{"formula": "rhombohedral RuS₃Ti", "sg": "R3c", "xc": "r2SCAN+rVV10", "crystallographic density D_x [g/cm³]": 4.90, "decomposition energy (negative if stable) [meV atom⁻¹]": 50, "atomisation energy per atom [eV atom⁻¹]": 5.29}
{"formula": "rhombohedral Cd₂Na₆O₈", "sg": "R3m", "xc": "r2SCAN+rVV10", "crystallographic density D_x [g/cm³]": 4.03, "decomposition energy (negative if stable) [meV atom⁻¹]": 52, "atomisation energy per atom [eV atom⁻¹]": 3.22}
{"formula": "tetragonal N₂PtS₂Sr₃", "sg": "P4̄m2", "xc": "DFT (r2SCAN)", "crystallographic density D_x [g/cm³]": 5.43, "decomposition energy (negative if stable) [meV atom⁻¹]": 272, "atomisation energy per atom [eV atom⁻¹]": 4.59, "Fermi-level density of states [per eV per atom]": 0.27}
{"formula": "tetragonal N₄NiWZr", "sg": "P4₁22", "case": "no spin", "xc": "DFT (r2SCAN)", "crystallographic density D_x [g/cm³]": 8.09, "atomisation energy per atom [eV atom⁻¹]": 5.96, "Fermi-level density of states [per eV per atom]": 0.66}